First-principles data

Pb3S2Se (space group C2/c) (biaxially strained by -2.4% in the (001) plane, cell otherwise fixed) was studied in PET-OMat-S (machine-learned potential) (remark: without LO-TO splitting), where its ω_max(Γ) equals 214 cm⁻¹.
Within r2SCAN, GaIn4AsP4 (space group R3m) (remark: without LO-TO splitting) is found to have an ω_max(Γ) of 359 cm⁻¹.